First-principles data

Formula & Symmetry & Functional & Energy relative to the composition-weighted average of Mg3ZnSe4 and Mg3ZnS4 in their Cm forms [meV/atom] \\
\hline
Mg3 S3 Se1 Zn1 & Cm & PET-OMAD-S (machine-learned potential) & -7.591 \\